DFT results

compound  symmetry  system  method  result
Ga2O3  Pbcn  +2.4% biaxial strain in the (001) plane, other dimensions held  SevenNet-0 (machine-learned potential)  E_strain 15.99 meV atom⁻¹; half-trace of the in-plane stress tensor (compression negative) 10.27 GPa
FeNiSi2  No. 4  -3% (001) biaxial strain  MACE-MPA-0 (machine-learned potential)  E_strain 28.15 meV atom⁻¹; half-trace of the in-plane stress tensor (compression negative) -14.93 GPa
SiGe11  No. 156  under uniaxial strain of +0.75% in the [11-20] direction  Tersoff (force field)  E_strain 0.566 meV atom⁻¹; longitudinal stress in uniaxial tension (+) or compression (−) 1.078 GPa
Zr2SnPtS8  No. 12  ε_biax = +2.4% in the (100) plane, all other strains zero  PET-OMAD-S (machine-learned potential)  E_strain 7.140 meV atom⁻¹; half-trace of the in-plane stress tensor (compression negative) 2.104 GPa
TiV4Si3  No. 140  +2.4% (001) biaxial strain  r2SCAN meta-GGA  E_strain 18.95 meV atom⁻¹; half-trace of the in-plane stress tensor (compression negative) 9.533 GPa
In8AsPSb6  Imm2  +1.5% uniaxial strain along [100], other dimensions held  PET-OMAD-S (machine-learned potential)  E_strain 1.733 meV atom⁻¹; longitudinal stress in uniaxial tension (+) or compression (−) 1.101 GPa
Ge5SiN8  No. 82  +4.5% shear, axes [100] and [001]  r2SCAN meta-GGA  E_strain 11.88 meV atom⁻¹; shear stress σs 7.714 GPa
Ge2SbAuTe5  P3m1  -2% biaxial strain in the (0001) plane  PET-OMat-S (machine-learned potential)  E_strain 3.697 meV atom⁻¹; half-trace of the in-plane stress tensor (compression negative) -1.105 GPa
α-quartz-type gallium(III) arsenate  -  under uniaxial strain of -1.6% in the [11-20] direction  SevenNet-0 (machine-learned potential)  E_strain 0.503 meV atom⁻¹; longitudinal stress in uniaxial tension (+) or compression (−) -0.693 GPa
Cd4Hg2SeTe5  No. 156  -1.2% (0001) biaxial strain  MACE-MPA-0 (machine-learned potential)  E_strain 2.182 meV atom⁻¹; half-trace of the in-plane stress tensor (compression negative) -0.824 GPa
BiSb3Se2Te3S  No. 8  +1.2% shear, axes [010] and [100]  revPBE+D3(BJ)  E_strain 0.460 meV atom⁻¹; shear stress σs 0.432 GPa
TiSn3S8  No. 166  under uniaxial strain of -1% in the [1-100] direction  DFT (PBEsol)  E_strain 0.482 meV atom⁻¹; longitudinal stress in uniaxial tension (+) or compression (−) -0.605 GPa